Ti4C3 in C2/m, (20-1) surface / r2SCAN+rVV10 / workfunction 4.3 eV
Fe$_3$Co$_2$ in R$\bar{3}$m / r2SCAN / theoretical density 8.27 g/cc / E$_{hull}$ (compound itself excluded from the hull) 33 meV atom⁻¹ / cohesive energy per atom 4.85 eV atom⁻¹ / density of states at the Fermi energy 0.42 per eV per atom
NaSi$_2$N$_3$ in Cmc2$_1$ / HSE06 / total magnetic moment per atom 0.0 μ_B/atom
SrAg$_4$Ga$_2$ in Cmmm / r2SCAN+rVV10 / shear modulus 27 GPa / E 73 GPa
AgAl$_3$As$_2$Se$_2$(114) slab in P$\bar{4}$m2 / r2SCAN+rVV10 / ionisation energy I at the semilocal level 5.47 eV / semilocal EA 3.75 eV
NaCu23Ta8Se32 in P-42m / r2SCANh / computed band gap with SOC 2.38 eV / theoretical density 6.02 g/cc / E$_{hull}$ (compound itself excluded from the hull) 12 meV atom⁻¹
Ni3Si4 in R-3m, interstitial B / r2SCAN / change in total magnetic moment of the cell on adding one B atom 0.00 μ_B
TiPd$_3$In in C2/c / r2SCAN / theoretical density 10.05 g/cc / E$_{hull}$ (compound itself excluded from the hull) 13 meV atom⁻¹ / cohesive energy per atom 4.49 eV atom⁻¹ / density of states at the Fermi energy 0.54 per eV per atom
Dy$_4$NiGa$_{12}$ in Im$\bar{3}$m / r2SCAN (remark: 4f moments left out) / total magnetic moment per atom 0.0 μ_B/atom
La$_3$Au$_3$Bi$_4$ in I$\bar{4}$3d / HSE06 / computed direct gap E$_g$^dir 0.77 eV
Eu$_3$(BO$_3$)$_2$ in C2/c / r2SCAN / maximum local magnetic moment 6.74 μ_B / magnetic polarization J 1.65 T / magnetic energy difference ΔE = E$_{other}$ − E$_{FM}$ (lowest-energy other order) 5 meV per magnetic atom
RaSr$_3$Ca$_4$Co$_4$(PO$_4$)$_8$ in P1 / r2SCAN+U / total magnetic moment per atom 0.0 μ_B/atom